Simulation summary

formula & case & method & remark & result \\
\hline
a free-standing (100) film of 7 cation layers cut from tetragonal (P42/nmc) Hf0.5Zr0.5O2 & indexed on a 3.6 × 3.6 × 5.2 Å cell, Hf and Zr in alternate planes, bare & r2SCAN+rVV10 & not checked against measurements; it may have no barrier to the lower form; only metastable & effective coordination number in cation layer 3 (counted from the surface, mean of both faces) 6.75; effective coordination number in cation layer 4 (counted from the surface, mean of both faces) 6.6 \\
reaction Ru(C2H5)Cp(CO)2* → Ru(C2H4)Cp(CO)2* + H* on Ru(0001) precovered with 10.1 O per nm² & in-plane cell area 1.59 nm² & RPBE//rev-vdW-DF2 & the reactant is unbound in this method, so this means little; the top lies below the separated reactants or products & activation barrier from the adsorbed reactant -0.71 eV \\